We ran PET-OMat-S (machine-learned potential) on an Al-on-Si substitution (AlSi) (next to 1 Si and 3 Sn) in monoclinic Sn₃Si₂ in Cm, no. 8 (1 in every 12 substituted) and found that its substitution energy E_sub is -0.10 eV.
When a Ca-on-La substitution (CaLa) in tetragonal CuIr₄La₂P₃ in P-4m2, no. 115 (1 in every 6 substituted) is calculated with DFT (PBEsol), the substitution energy E_sub is 0.82 eV.
We ran r2SCAN meta-GGA on a Cu-on-Hf substitution (CuHf) in scheelite-type HfGeO₄ (1 in every 8 substituted) and found that its substitution energy E_sub is 13.31 eV.
When Zn substituting for Ga (next to 1 In, 2 S and 1 Se) in a sheet of In3Ga3SSe5 (1 in 9) is calculated with DFT (PBEsol), the substitution energy E_sub is 0.79 eV.
When Ti substituting for Hf in Hf2CoAl8 in P4/mmm (1 in 8) is calculated with BEEF-vdW (remark: doubtful: it includes the strain energy of another functional's geometry), the substitution energy E_sub is 0.06 eV.
We ran r²SCAN+SOC on a Sn-on-Al substitution (SnAl) in tetragonal AlAg₃La in I4mm, no. 107 (1 in every 5 substituted) and found that its substitution energy E_sub is -0.46 eV.
When a S-on-O substitution (SO) (site 1 of 2) in tetragonal Bi₂MgO₆ in P4₂/mnm, no. 136 (1 in every 24 substituted) is calculated with r²SCAN+D3(BJ)-ATM, the substitution energy E_sub is 2.95 eV.
When an Al-on-Ge substitution (AlGe) in trigonal In₃CoSc₃Ge₂ in P31m, no. 157 (1 in every 6 substituted) is calculated with DFT-LDA (remark: doubtful: it includes the strain energy of another functional's geometry), the substitution energy E_sub is 0.52 eV.
We ran r²SCAN+rVV10 on an As-on-S substitution (AsS) (next to 5 Pb and 1 Sn) in monoclinic SnPb₄S₅ in C2/m, no. 12 (1 in every 15 substituted) (remark: doubtful: it includes the strain energy of another functional's geometry) and found that its substitution energy E_sub is 1.29 eV.
When a Ta-on-W substitution (TaW) in cubic Ir₃W in Pm-3m, no. 221 (1 in every 8 substituted) is calculated with HSE06 hybrid DFT (remark: doubtful: it includes the strain energy of another functional's geometry), the substitution energy E_sub is -2.21 eV.
We ran SCAN on an Au-on-Pt substitution (AuPt) in tetragonal Al₅Pt in I4/mcm, no. 140 (1 in every 4 substituted) (remark: doubtful: it includes the strain energy of another functional's geometry) and found that its substitution energy E_sub is 2.00 eV.
When a Pd-on-Sc substitution (PdSc) in rocksalt ScN (1 in every 16 substituted) is calculated with HSE06 hybrid DFT, the substitution energy E_sub is 6.92 eV.
We ran PET-OMat-S (machine-learned potential) on an Ir-on-Ru substitution (IrRu) in tetragonal Al₅Ni₂CoRu₂ in P4/mmm, no. 123 (1 in every 8 substituted) and found that its substitution energy E_sub is -0.87 eV.
We ran DFT (PBEsol) on an Al-on-Hg substitution (AlHg) in tetragonal TlHg₂AgS₄ in I-42m, no. 121 (1 in every 8 substituted) and found that its substitution energy E_sub is -1.79 eV.
When a Rh-on-Ni substitution (RhNi) in cubic NiSi₂ in Fm-3m, no. 225 (1 in every 8 substituted) is calculated with r²SCAN+rVV10, the substitution energy E_sub is -0.54 eV.
When a Cl-on-Se substitution (ClSe) in monoclinic Hg₂Cd₂S₃Se in Pm, no. 6 (1 in every 4 substituted) is calculated with HSE06 hybrid DFT, the substitution energy E_sub is 0.19 eV.
We ran r2SCAN meta-GGA on a Si-on-P substitution (SiP) (site 5 of 5) in trigonal Al₆P₅Sb in P3m1, no. 156 (1 in every 15 substituted) and found that its substitution energy E_sub is 2.02 eV.
We ran DFT (PBEsol) on a Zr-on-La substitution (ZrLa) (8-fold site) in tetragonal La₅Mg₄Sr in P4/mmm, no. 123 (1 in every 20 substituted) (remark: doubtful) and found that its substitution energy E_sub is 0.84 eV.
When a Ca-on-K substitution (CaK) (10-fold site) in tetragonal PdK₅O₂Br in P4/mmm, no. 123 (1 in every 20 substituted) is calculated with r2SCAN meta-GGA, the substitution energy E_sub is -0.56 eV.
When a N-on-C substitution (NC) in rhombohedral InNi₃C in R-3m, no. 166 (1 in every 7 substituted) is calculated with rev-vdW-DF2 (remark: doubtful: it includes the strain energy of another functional's geometry), the substitution energy E_sub is -0.54 eV.
When a Ti-on-Mn substitution (TiMn) (site 1 of 5) in tetragonal CoFeMn₁₄ in P4/mmm, no. 123 (1 in every 28 substituted) is calculated with DFT (PBEsol) (remark: doubtful), the substitution energy E_sub is 0.21 eV.
When Ga substituting for In in Zr6AgIn in Pm-3 (1 in 4) is calculated with r²SCAN+D3(BJ)-ATM+SOC, the substitution energy E_sub is -0.22 eV.
When a Pd-on-Nb substitution (PdNb) in AlNb₂C MAX phase (1 in every 16 substituted) is calculated with HSE06 hybrid DFT, the substitution energy E_sub is 2.20 eV.
When an Y-on-Hf substitution (YHf) in rhombohedral Nb₃HfO₆ in R-3, no. 148 (1 in every 4 substituted) is calculated with r2SCAN meta-GGA (remark: doubtful: two programs disagree under PBEsol), the substitution energy E_sub is 0.50 eV.
We ran HSE06 hybrid DFT on Ni substituting for Ru (8-fold site) in Y3NbRu4 in P4/mmm (1 in 16) (remark: doubtful: it includes the strain energy of another functional's geometry) and found that its substitution energy E_sub is -0.06 eV.
We ran HSE06 hybrid DFT on a Na-on-Ba substitution (NaBa) in rhombohedral BiBaO₃ in R-3, no. 148 (1 in every 6 substituted) (remark: doubtful: the cell isn't fully relaxed) and found that its substitution energy E_sub is 3.87 eV.
We ran DFT (PBEsol) on a Pd-on-Mo substitution (PdMo) (6-fold site) in tetragonal Mo₃B₂ in P4/mbm, no. 127 (1 in every 18 substituted) and found that its substitution energy E_sub is 1.71 eV.
We ran PET-MAD-S 1.6 (machine-learned potential) on a Cd-on-Zn substitution (CdZn) in tetragonal ZnCu₂Pd₉ in P4/mmm, no. 123 (1 in every 4 substituted) and found that its substitution energy E_sub is 0.35 eV.
We ran rMS-RPBEl on Bi substituting for Hf (4-fold site) in Hf3Ge2 in P4/mbm (1 in 18) (remark: doubtful: it includes the strain energy of another functional's geometry) and found that its substitution energy E_sub is 2.61 eV.
We ran rVV10 on Sb substituting for Te in Mo3S3Se2Te in P3m1 (1 in 4) and found that its substitution energy E_sub is 0.75 eV.
When an O-on-N substitution (ON) (next to 4 Sc and 2 Zr) in orthorhombic ZrSc₃N₄ in Cmmm, no. 65 (1 in every 16 substituted) is calculated with DFT (PBEsol), the substitution energy E_sub is -2.14 eV.
We ran HSE06 hybrid DFT on Mn substituting for Sc (site 2 of 3) in Sc3InN4 in Pmmn (1 in 12) and found that its substitution energy E_sub is 4.07 eV.